First-principles data

crystal; system; functional; remark; result
amorphous In-Ga-Zn-O (In:Ga:Zn = 1:3:2); "O atom (bonded to 3 Ga; 3.01 Å from the defect) at an O vacancy (charge +2; the missing O was bonded to 1 Ga and 2 Zn; nearest metals Zn at 2.4 Å, Zn at 2.6 Å, Ga at 2.8 Å, Ga at 3.4 Å and Ga at 3.4 Å)"; HSE06 on r²SCAN geometries; "such values missed their lab check; a learned potential made the glass"; ¹⁷O quadrupole coupling C_Q (eQV_zz/h) 6.47 MHz
amorphous InGaZnO4 of low density (4.75 g/cm³); O atom (bonded to 2 In and 1 Ga at 1.80 to 2.13 Å), defect-free, quenched sample 1; r2SCAN; "such values missed their lab check; a learned potential made the glass"; "¹⁷O quadrupole coupling C_Q (eQV_zz/h) 4.13 MHz; asymmetry parameter of the nuclear quadrupole interaction 0.69"
amorphous InGaO_x (In/Ga = 3/1); O atom (bonded to 4 In at 2.10 to 2.31 Å) (the lower in coupling of 2 such), quenched sample no. 4, free of defects; r2SCAN; "such values missed their lab check; a learned potential made the glass"; "¹⁷O quadrupole coupling C_Q (eQV_zz/h) -2.19 MHz; asymmetry parameter of the nuclear quadrupole interaction 0.61"
amorphous In-Ga-Zn oxide (In:Ga:Zn = 1:1:2); "O atom (bonded to 1 In, 1 Ga and 2 Zn; 3.91 Å from the defect) at an O vacancy holding two H (charge +2; as one H on metal and a hydroxyl; the missing O was bonded to 1 In and 3 Zn; nearest metals Zn at 2.0 Å, Zn at 2.0 Å, In at 2.1 Å, Zn at 2.4 Å and Zn at 3.6 Å)"; HSE06 on r²SCAN geometries; "such values missed their lab check; a learned potential made the glass"; ¹⁷O quadrupole coupling C_Q (eQV_zz/h) 4.34 MHz